Simulation summary

r2SCAN+rVV10 run on α-cristobalite SiO2(101) with 4.9 single silanols per nm², etch step (*O)3Si(CH3) + H(g) → (*O)3Si(CH2•) + H2(g) (H• taking H), 1.63 nm² cell (remark: charges from the smooth valence density) finished: net atomic charge of the reacting C in the TS from Bader analysis = -0.81 e
transition-state theory on r2SCAN+rVV10 run on amorphous HfO2 with 6.7 OH per nm², reaction WF6 → WF5* + F*, 1.19 nm² cell, gas at 10 Pa (remark: this method missed its lab check on sticking probabilities; a higher saddle may lie on the way; includes a rearrangement of the surface; one patch of a glass that a learned potential made; other bonds change too; the product can fall back, so it assumes a further step that takes 1 s) finished: lg(r_net / s⁻¹) per site, competing pathways excluded, T = 150 °C = -3.7, lg(r_net / s⁻¹) per site, competing pathways excluded, T = 250 °C = -2.9, lg(r_net / s⁻¹) per site, competing pathways excluded, T = 350 °C = -2.3, lg(r_net / s⁻¹) per site, competing pathways excluded, T = 450 °C = -1.9
a collision-limit estimate on PBE0-D3(BJ) run on gas-phase reaction Ga(OMe) → Ga + OMe (remark: not checked against measurements) finished: log10 of an upper bound on the high-pressure rate constant in s⁻¹ at 200 °C = -26.0, log10 of an upper bound on the high-pressure rate constant in s⁻¹ at 300 °C = -18.6, log10 of an upper bound on the high-pressure rate constant in s⁻¹ at 400 °C = -13.5
PBEsol on r2SCAN geometries run on tetragonal Al2Cu (#140), Hf diffusion via vacancies, replacing aluminum, paired with a vacancy on the Al sublattice, rich limits from elemental solids or vacancy formation energy falling to zero, secondary compounds ignored (remark: the same calculation in r2SCAN missed its lab check; diffusion in real samples may be far faster) finished: Cu-rich activation energy for diffusion via equilibrium vacancies = 1.81 eV, Al-rich activation energy for diffusion via equilibrium vacancies = 2.07 eV
r2SCAN+rVV10//rev-vdW-DF2 run on reaction Mo(N(CH3)2)4(g) + 2 SiH4(g) → MoSi2(s) + 4 CH3NCH2(g) + 6 H2(g) (remark: this method missed its lab check, putting depositions too far uphill) finished: electronic contribution to the reaction energy = 1.88 eV, free energy of reaction, ΔGr, at 200 °C and a partial pressure of 1 bar for each gas = -3.29 eV, free energy of reaction, ΔGr, at 300 °C and a partial pressure of 1 bar for each gas = -4.20 eV, free energy of reaction, ΔGr, at 400 °C and a partial pressure of 1 bar for each gas = -5.13 eV
harmonic transition-state theory on RPBE//rev-vdW-DF2 run on δ-Ni2Si(100) (axes b < a < c), Ni-terminated: cyclo[CCHCHCHCH]* → cyclo[CCCHCHCH]* + H* finished: log10 of the forward rate coefficient in s⁻¹ at 200 °C = 6.4, log10 of the forward rate coefficient in s⁻¹ at 300 °C = 7.7, log10 of the forward rate coefficient in s⁻¹ at 400 °C = 8.5, log10(k_rev/s⁻¹) at 300 °C, per site at unit coverages = 9.0
HSE06 run on substitutional nitrogen impurity (N_O) in amorphous In2O3, at an O position whose bonds to In were 2.06, 2.13, 2.21 and 2.44 Å long before the defect was created (remark: a learned potential made the glass; not checked against measurements, and a related check on crystals missed; a single hole may be bound too weakly; one site in one model) finished: (0/+1) charge transition level below the CBM = 0.02 eV, (-1/0) charge transition level below the CBM = 0.66 eV, (0/+1) charge transition level above the VBM = 1.86 eV, (-1/0) charge transition level above the VBM = 1.22 eV
r²SCAN run on RhBe (Pm-3m), r2SCAN structure finished: product of bulk resistivity and electron mean free path, ρ₀λ, for constant mean free path = 5.48 ×10⁻¹⁶ Ω m²
r2SCAN (VASP) run on hexagonal close-packed Ru (remark: not checked against measurements) finished: product of bulk resistivity and electron mean free path for current along a, with constant mean free path = 5.17 ×10⁻¹⁶ Ω m², ρλ along the c axis at constant λ = 3.83 ×10⁻¹⁶ Ω m², (ρ₀λ)_avg, average over transport directions, constant mean free path = 4.63 ×10⁻¹⁶ Ω m²
HSE06//r2SCAN+rVV10 run on rearranged form of bare β-Ga2O3(010), after adsorbing 10.2 H per nm², removal of one surface atom as H2O(g), 1.37 nm² cell (remark: not checked against measurements; a rebuilt layer, which a real surface needn't reach; an upper bound) finished: removal energy at the easiest site found, with any ligands taken from the surface = 1.63 eV
RPBE on rescaled r2SCAN geometries (VASP) run on Al3Sc (Pm-3m), Pd on Sc's site at the antiphase boundary on (111), with a shift of 1/2[1-10] (remark: not checked against measurements; the reference site may not be converged; a lower structure may be missing) finished: ΔE_seg (site adjacent to the fault plane, nearest position, negative = segregation favored) = -0.559 eV
r²SCAN run on a-InGaZnO4 (low density, 4.75 g/cc), Ga atom (bonded to 5 O; 3.39 Å from the defect) at interstitial H (charge -1; as H on metal; nearest metals Ga at 1.7 Å, In at 2.0 Å, In at 2.4 Å, In at 3.2 Å and Ga at 3.4 Å) (remark: not checked against measurements; a learned potential made the glass; usually not the lowest form at this charge; without the cell's charged background, about 0.2 eV higher per unit of positive charge; with the core hole its sign may differ) finished: initial-state Ga 1s binding energy relative to the average for gallium in the defect-free film = 0.17 eV, initial-state ΔBE(Ga 1s) vs. the same atom without the defect = -0.14 eV
HSE06 on r2SCAN geometries run on zirconium-doped R3m InGaZnO4 with a dopant concentration of 3.1×10²¹ cm⁻³ (25% of the gallium sites), gallium and zinc occupying different crystal layers, neutral dopant superlattice, r2SCAN cell parameters of the undoped host, SOC excluded (remark: this method missed its lab check) finished: theoretical change in Eg on adding as many electrons to the undoped host in jellium = -0.244 eV, absorption-edge upshift ΔE (undoped host + jellium, same electron concentration n) = 1.878 eV, optical effective mass of the undoped host with the same number of electrons added in a jellium background = 0.610 m_0, unscreened plasma frequency of the undoped host with the same number of electrons in a jellium background = 2.63 eV
a collision-limit estimate on ωB97M(2)//PBE0-D3(BJ) run on gas-phase reaction Li(OiPr) → Li + OiPr (remark: not checked against measurements) finished: log10 of an upper bound on the high-pressure rate constant in s⁻¹ at 200 °C = -25.3, log10 of an upper bound on the high-pressure rate constant in s⁻¹ at 300 °C = -18.0, log10 of an upper bound on the high-pressure rate constant in s⁻¹ at 400 °C = -12.9
HSE06 ΔSCF on r2SCAN+rVV10 geometries run on Si0.5Ge0.5(100)(2×1) surface with one hydrogen atom bonded to each end of every dimer, Al atom (bonded to H and 3 Cl) of intact adsorbed AlCl3, adsorbate coverage of 0.82 per nm² (remark: its lab check passed, but had no case like this; one random arrangement of the alloy; its calibration, in a metal, may not carry over) finished: Al 2p3/2 core-level binding energy (CLBE, from the surface's pre-adsorption vacuum level, aligned to one measured peak) = 79.62 eV
r²SCAN run on cubic Ir (#225), Ag substituting for Ir at the unstable stacking fault for 1/6[11-2] slip on (111) (remark: not checked against measurements) finished: ΔE_seg (site adjacent to the fault plane, nearest position, negative = segregation favored) = -0.323 eV, change in fault energy per 1% of sites, estimated for a dilute random solid solution = -11.1 mJ/m²
PBEsol run on otherwise H-covered Ge(001)-2×1, band of the umbrella of SiH3 bonded to Ge (2 modes per cell) at the reacting site after the step Si2H6(g) → SiH3* + SiH3* (at the two atoms of one dimer (bare Ge and bare Ge)), 2.6 nm² cell (remark: not checked against measurements; the product may have lower forms; rough, from few k-points) finished: in-plane IR intensity per cell (x + y) = 340 km/mol
a collision-limit estimate on PBE0-D3(BJ) run on gas-phase reaction Mg(acac)2(NH2Me) → Mg(acac)2 + MeNH2, acac: acetylacetonato (remark: not checked against measurements) finished: log10 of an upper bound on the high-pressure rate constant in s⁻¹ at 200 °C = 10.8, log10 of an upper bound on the high-pressure rate constant in s⁻¹ at 300 °C = 12.0, log10 of an upper bound on the high-pressure rate constant in s⁻¹ at 400 °C = 12.8
r²SCAN run on sinoite (Si2N2O), O monovacancy (VO), total magnetization (μB): 0 for q = +2, 1 for q = +1 (remark: one charge is never the lowest (negative U); such energies were too low in their lab check) finished: Eem^vert (e⁻ capture, initial q = +2) = 2.50 eV, optical ionization energy (vertical) for hole detrapping from charge +2 = 3.13 eV
PBEsol run on B segregant at the Σ3 (111)[1-10] STGB in bcc Mo, area per solute atom of 0.69 nm² (remark: only its sign in r2SCAN was checked against measurements) finished: effect of solute on work of separation, per solute atom, Rice-Wang (positive = cohesion-enhancing, negative = embrittling), without solute rearrangement to other surface sites = 0.98 eV
r²SCAN run on In-Ga-Zn oxide (amorphous, 10:1:1 metal atomic ratio), O atom (bonded to 3 In and 1 Zn; 3.13 Å from the defect) at interstitial H (charge +1; as a hydroxyl; nearest metals In at 2.6 Å, In at 2.6 Å, In at 3.0 Å, In at 3.1 Å and In at 3.2 Å) (remark: such values missed their lab check; a learned potential made the glass; includes a lasting rearrangement of the glass) finished: ¹⁷O NMR quadrupolar coupling parameter C_Q = 2.21 MHz, EFG asymmetry parameter η = 0.36
r2SCAN+rVV10 run on short-circuited TaN(111)/Hf0.5Zr0.5O2(001)/TaN(111) capacitor with a polar Pca2_1 film and Ta-terminated electrodes, 8 cation planes thick, ordered alloy, rock-salt TaN strained to fit the film, abrupt single-domain model, polarization counted from cubic fluorite, polarized from bottom to top, with one O vacancy in the outermost layer at the top interface, one per 79 Å², neutral cell, planes counted from the interface that the polarization points away from (remark: not checked against measurements; an electrode reconstructed) finished: defect-induced band-edge shift in cation plane 7 (referenced to EF) = -0.06 eV, defect-induced band-edge shift in cation plane 8 (referenced to EF) = -0.03 eV
PBEsol + a Boltzmann size-effect model run on D022 Al3Nb (I4/mmm), averaged over orientations, single crystal with fully diffuse surfaces, D022 structure (remark: not checked against measurements; its bulk resistivity comes from a calculation that missed its lab check) finished: line resistivity at 295 K (5 nm CD, aspect ratio 1) = 176 micro-ohm cm, line resistivity at 295 K (10 nm CD, aspect ratio 1) = 102 micro-ohm cm, line resistivity at 295 K (20 nm CD, aspect ratio 1) = 62.9 micro-ohm cm, line resistivity at 295 K (50 nm CD, aspect ratio 1) = 38.4 micro-ohm cm
transition-state theory on HSE06-D3(BJ)//r2SCAN+rVV10 run on Si(100)-(2×1):H with one H per dimer atom, reaction Si-H* + Ru(PhEt)(Et-chd) → Si-Ru(PhEt)(Et-chd·H)* (Ru(PhEt)(Et-chd) = (1-ethyl-1,4-cyclohexadiene)(ethylbenzene)ruthenium), lateral cell area 1.18 nm², under 10 Pa of gas (remark: r2SCAN+rVV10 missed its lab check on sticking probabilities; a lower path may exist; crowded by its periodic images; with estimated vibrations) finished: log10(k/s⁻¹) from the adsorbed state at 250 °C = -2.2
r²SCAN run on In-Ga-Zn oxide (amorphous, 4:2:3 metal atomic ratio), hydroxyl's H at interstitial H (charge +1) (remark: such values missed their lab check, which had only other elements; a learned potential made the glass; some sites aren't minima in HSE06; some sites include a lasting rearrangement of the glass) finished: mean magnitude of the ²H quadrupolar coupling constant C_Q over 23 sites = 0.228 MHz, smallest absolute ²H quadrupole coupling constant C_Q among 23 sites = 0.135 MHz, ²H nuclear quadrupole coupling constant C_Q (absolute value, maximum over 23 sites) = 0.300 MHz, ²H C_Q magnitude std. dev. (1σ, 23 sites) = 0.049 MHz, site-averaged ²H NMR quadrupolar coupling magnitude C_Q (6 sites whose oxygen is bonded to 2 indium and 1 zinc neighbours) = 0.207 MHz, size of the quadrupole coupling C_Q of ²H (mean over the 3 sites where its O is bonded to 3 In) = 0.253 MHz
ωB97M-V/SMD//B3LYP-D4 with no outer waters run on aqueous [Mo(OH)4(H2O)2] complex, distorted octahedral, triplet finished: lowest Mo–OH Wiberg bond index = 0.67, highest WBI among the Mo–OH bonds = 0.83, lowest Mo–O(H2O) WBI = 0.21, maximum Mo–OH₂ Wiberg bond index = 0.25
r2SCAN+rVV10 run on an NbOI2-type monolayer of NbOI2, at -2% strain along the metal-oxygen chain axis with the other axis held, relaxed from a polar start (remark: not checked against measurements; it has no polar well) finished: Nb-O distance (Nb with 6 neighbors) = 1.91 Å, shortest Nb–I bond length for 6-coordinate Nb = 2.78 Å, longest Nb–I contact around Nb in 6-fold coordination = 2.90 Å
optB88-vdW//r2SCAN+rVV10 run on a-Al2O3 (7.2 OH/nm²), reaction [C4H10O3P]* + Mo(cht)(CO)3 → [C4H10O3P]Mo(cht)(CO)2* + CO (Mo(cht)(CO)3 = tricarbonyl(cycloheptatriene)molybdenum) at a full inhibitor layer of butylphosphonic acid (bound by BuPO3H2 + OH* → PC4H10O3* + H2O; 5.4 per nm²), 1.11 nm² supercell (remark: not checked against measurements; one patch of a glass that a learned potential made; the reference layer relaxed to a lower form; the slab has a lower form) finished: ΔE_rxn (separated reactants → adsorbed products) = 1.68 eV, energy of the separated products relative to the separated reactants = 1.71 eV
ωB97M-V/C-PCM//B3LYP-D4 run on aqueous-phase scission of the Si-O linkage by HF2⁻ in the Si(CH3)(OH)2-OH cluster representing an organosilicate low-κ dielectric, associative pathway, 3 additional explicit waters, etchant concentration 1 mol/L (remark: this method missed its lab check) finished: ΔG‡ for Si-O bond cleavage via TS3 measured from the separated reactants at 25 °C = 39.8 kJ mol⁻¹, product-complex free energy at 25 °C, referenced to the free reactants = 2.6 kJ mol⁻¹
CCSD(T)//ωB97X-D3(BJ) run on formation of the SiF⁺/H⁻ ion pair in electron collisions with free SiHF molecules (remark: not checked against measurements) finished: thermodynamic threshold energy at 0 K = 9.80 eV
ωB97M-V//ωB97X-D3(BJ) run on gaseous YCl3(SMe2), name: trichloro(dimethyl sulfide)yttrium finished: energy of the relaxed cation relative to the cation at the neutral geometry = -1.34 eV
HSE06 run on anatase TiO2 (I41/amd), Mg on Ti's site, in its lowest form at each charge (remark: not checked against measurements) finished: formation energy relative to the unstrained crystal at -1.5% hydrostatic volume strain, charge -2, Fermi energy at the valence band edge = 66 meV, formation enthalpy change of the defect in charge state -2 with -2% equibiaxial strain in the (001) plane, Fermi energy at the valence-band edge = 325 meV, strain-induced shift in formation energy for charge state q = -2 with EF at the valence band maximum, uniaxial stress along [100], ε = -1% = 72 meV